Within DFT-PBEsol, copper dialuminide in Amm2 (at 1.5 GPa) is found to have a calculated electronic band gap of 0.00 eV. Measurements on CuAl2 (CuAl2 type, I4/mcm) at ambient pressure find a band gap of 0 eV (a metal, no gap).

tungsten triselenide in P-42_1m was studied in PET-MAD-S 1.6 (machine-learned potential), where its cell volume per atom equals 38.8 Å³ per atom.

Cs4Fe3NiF12 in Im-3m was studied in PBE+U, where its ΔE_f equals -2.70 eV per atom.

CrCdSTe in P3m1 was studied in DFT-PBEsol, where its net spin moment equals 0.86 μB per atom.

Within PBEsol+D3(BJ), Li2AgSn in F-43m (at 5 GPa) is found to have a DOS within ~0.2 eV of E_F of 0.229 states/eV per atom and an avg. Fermi velocity v_F of 11.03 10⁵ m/s.

Within PET-MAD-S 1.6 (machine-learned potential), In2ClBr in P4/mmm is found to have a cell volume per atom of 29.5 Å³ per atom.

Cu3Co in P4/mmm was studied in DFT (r2SCAN), where its DOS within ~0.2 eV of E_F equals 0.384 states/eV per atom, its avg. Fermi velocity v_F equals 5.882 10⁵ m/s, its spin polarization near the Fermi level equals -23.67 % and its maximum atom-resolved spin moment equals 1.955 μ_B.

Within EAM (force field), Au4Ag in C2/m (uniaxial strain ∥ [010]: +0.5%) is found to have an E_strain of 0.114 meV/atom and a uniaxial stress (+ tensile, − compressive) of 0.429 GPa.